Calculations on YTaBr5Cl3 (P1, #1) with PBE+D3(BJ) yield a density of 4.129 g/cm^3, an average distance from each atom to its closest neighbor of 2.485 angstrom, a unit-cell parameter a of 6.467 angstrom, a unit-cell parameter b of 6.489 angstrom, a lattice constant c of 7.670 angstrom and a mean nearest-neighbour distance of Cl of 2.345 angstrom.
With PBE+D3(BJ), we obtain for a freestanding sheet of ZrSn3Se8 (P-3m1, #164) (1L) (remark: doubtful: the gap is so narrow that the bands may be inverted) a directionally averaged hole effective mass (harmonic mean) of 0.330 m0.
With PW91, we obtain for MgSnO2 (P21/m) (remark: doubtful: it includes the strain energy of another functional's geometry) an enthalpy of formation of -1.8 eV/atom.
With r2SCAN, we obtain for a neutral C vacancy (V_C) (site 2 of 2) in tantalum(IV) carbide (TaC) (P6_3mc, #186) (simulation box of 32 atoms) a DOS within ~0.4 eV of EF of 0.396 states/eV per atom.
Calculations on a Ru substitutional on Ir (Ru_Ir) in iridium disulphide (IrS2) (Pa-3, #205) (1 out of 8) with PBE yield a ΔE_sub of -0.7 eV.
With PBE+D3(BJ), we obtain for neutral Sn on the Cu site (Sn_Cu) in SnCuO2 (P4mm, #99) (simulation box of 32 atoms) an average outward breathing displacement of the defect's nearest neighbours of 0.003 angstrom and a largest host-atom relaxation distance of 0.262 angstrom.
With r2SCAN, we obtain for a neutral O vacancy (site 3 of 7) in Mg2Zn5O7 (R3m) (42-atom cell, from the pure elements) a defect formation enthalpy ΔHf of 4.1 eV.
Calculations on ordered Hf0.8Ti0.2N (C2/m, #12) with SCAN yield a DOS within ~0.4 eV of EF of 0.337 states/eV per atom.
With PBEsol, we obtain for the (11-20) surface of ordered In0.8Al0.2Sb (R3m, #160) (film thickness 9.1 Å) a calculated bandgap of 0.7 eV.
Calculations on a freestanding sheet of WMo2S6 with RPBE yield an electron affinity (EA) of 4.2 eV.
Calculations on P substituting for S (site 4 of 4) in Mo3NbS8 (P-6m2) (12.5% P) with LDA (remark: doubtful) yield a DOS within ~0.4 eV of EF of 0.385 states/eV per atom.
Calculations on the (010) surface of orthorhombic calcium dihydride (film thickness 7.1 Å) with GLLB-SC yield a calculated direct gap Eg,dir of 6.607 eV.
Calculations on Co4GeSi3 (R3) with PBE yield a unit-cell parameter a of 6.335 angstrom and a lattice constant c of 7.818 angstrom.
With LDA, we obtain for a freestanding sheet of 1T-PtSSe (N = 3 layers) (remark: doubtful: the gap is so narrow that the bands may be crossed or inverted) a calculated direct gap Eg,dir of 0.729 eV.
With PBE+rVV10L, we obtain for a freestanding sheet of ordered InSe0.5S0.5 (R3m, #160) (N = 4 layers) a calculated direct gap Eg,dir of 0.779 eV.
With PBEsol, we obtain for Sn3PbF8 (Pm-3m, #221) an average volume per atom of 16 Å^3/atom.